| Crystal | Symmetry | System | Functional | Remark | Result | experiment |
|---|---|---|---|---|---|---|
| Ti8AgAuGa6 | I4/mmm | - | DFT-r2SCAN | - | atomic volume 15.7 A^3/atom | - |
| manganese tetraboride | Pnnm | under uniaxial strain of +0.75% in the [100] direction | r2SCAN+rVV10 | - | net spin moment 0.13 μB per atom | - |
| S2As2O9 | P21/c | external pressure of 1.5 GPa | LMBJ | - | effective mass of electrons 1.81 mₑ | - |
| ordered CoPTe0.625Se0.375 | P1 | under biaxial strain of -3% in the (001) plane, other dimensions fixed | GW (G0W0@PBEsol) | - | calculated energy gap 0.82 eV | - |
| hexagonal Ge2Sb2Te5 | P-3m1 | - | rev-vdW-DF2 | doubtful: the k-mesh, or the interpolation on it, may be too coarse | average DOS within approximately ±0.2 eV of the Fermi level 0.107 states/eV per atom | - |
| ordered Ba0.5Sr0.5PbTe2 | P2/m | - | SOGGA | - | wavenumber of the lowest-lying optical phonon at the Brillouin zone centre (negative if imaginary) 31.14 cm^-1 | - |
| ZrTiPt2Si2 | P-4m2 | - | vdW-DF-cx | - | directional harmonic mean hole mass ⟨1/mh*⟩⁻¹ 0.636 mₑ | - |
| Ta3Mo4 | I4mm | - | EAM (force field) | - | modulus of rigidity (Hill average) 93.62 GPa; E_Hill 246.9 GPa; relative total energy (I4/mmm phase taken as zero) 17.54 meV atom⁻¹; polycrystalline Poisson's ratio ν (Hill average) 0.318; longitudinal wave velocity of the polycrystalline aggregate 5.140 km s⁻¹; transverse sound velocity vt of the polycrystalline aggregate 2.653 km s⁻¹ | - |
| Mg2Hg2STe3 | P3m1 | - | DFT-HSE06 | - | effective mass of electrons 0.08 mₑ | - |
| FePt2Ni | P4/mmm | under uniaxial strain of -1% in the [100] direction | MACE-MPA-0 (machine-learned potential) | - | strain energy 0.778 meV atom⁻¹; σ (uniaxial, tension positive) -1.806 GPa | - |
| HgMg3S3Te | P3m1 | - | DFT-PBEsol | - | atomic volume 25.7 A^3/atom | - |
| NiAs-type BaO | P63/mmc | at 12 GPa | DFT-HSE06 | - | effective mass of electrons 0.48 mₑ | BaO (phase not stated) at ambient pressure: electron mass = 0.86 m_e (500 to 700 K, polaron, Hall mobility) |
| Fe6InGaB | P-6 | ISPIN = 1 | DFT-r2SCAN | - | atomic volume 11.3 A^3/atom | - |
| MgAl10O16 | R3m | under uniaxial strain of +0.8% in the [1-100] direction | rigid-ion Morse (force field) | - | atomic volume 9.0 A^3/atom | - |
| Mg5PbSSe5 | R3 | - | DFT (LDA) | - | effective mass of electrons 0.29 mₑ | - |
| wurtzite-stannite copper cadmium germanium sulfide | Pmn21 | biaxial ε∥ = +1%, (010) plane | DFT-PBEsol | - | strain energy 1.491 meV atom⁻¹; mean in-plane normal stress in the tension-positive convention 1.316 GPa | - |
| HfTiSiGe | P21/m | +0.8% biaxial strain in the (001) plane | DFT-r2SCAN | - | lattice constant a 5.221 angstrom; length of lattice vector b 3.723 angstrom; c lattice constant 7.302 angstrom; density 8.184 g/cm3; average distance from each atom to its closest neighbor 2.579 angstrom; min. Si–1NN distance 2.413 angstrom | - |
| ordered In0.25Al0.75P | Amm2 | biaxial ε∥ = +2%, (100) plane | DFT-HSE06 | - | calculated energy gap 1.95 eV | - |
| Cr3GaC2 | P63/mmc | - | DFT-HSE06 | - | net spin moment 1.24 μB per atom | - |
| Y2Pd2O5 | P42/m | - | DFT-PBEsol | - | density 7.117 g/cm3; average distance from each atom to its closest neighbor 2.071 angstrom; lattice constant a 6.363 angstrom; c lattice constant 5.424 angstrom; avg. NN distance at the Pd site (4 neighbors) 2.009 angstrom | - |
| N-diniobium pentoxide | C2/m | biaxial ε∥ = +1.5%, (100) plane | DFT-PBEsol | - | effective mass of electrons 0.63 mₑ | Nb2O5 (α): electron mass = 4 m_e (oxygen-deficient, n-type, Seebeck effect) |
| MnB2 | P6/mmm | - | SOGGA11 | - | net spin moment 0.00 μB per atom | saturation moment per atom = 0.0833 μB (AlB2 type, bulk magnetic measurements) |
| SrPdCu4 | P-6m2 | +0.75% biaxial strain in the (0001) plane | DFT-PBEsol | - | strain energy 0.442 meV atom⁻¹; mean in-plane normal stress in the tension-positive convention 1.181 GPa | - |
| Ti2CdCl4 | C2/m | lattice parameters set to Ti2CdBr4 values | DFT-PBEsol | - | average distance from each atom to its closest neighbor 2.575 angstrom; avg. NN distance at the Cl site (3 neighbors) 2.512 angstrom | - |